We ran r²SCAN on Sc₃AgAu₂ [No. 164] and found that its absorption of a small sphere in water (400 to 700 nm) is 26 μm²/μm³ and its absorption of a small sphere in water (700 to 1350 nm) is 9.9 μm²/μm³.
We ran r²SCAN on YbPuRu2 [R-3m] and found that its absorption of a small sphere in water (400 to 700 nm) is 12 μm²/μm³ and its absorption of a small sphere in water (700 to 1350 nm) is 4.9 μm²/μm³.
We ran r2SCAN+U on quadruple perovskite HoCu₃Mn₄O₁₂ and found that its absorption of a small sphere in water (400 to 700 nm) is 7.6 μm²/μm³ and its absorption of a small sphere in water (700 to 1350 nm) is 3.4 μm²/μm³.
We ran r²SCAN on Y₂RuIrIn [No. 44] and found that its absorption of a small sphere in water (400 to 700 nm) is 14 μm²/μm³ and its absorption of a small sphere in water (700 to 1350 nm) is 5.4 μm²/μm³.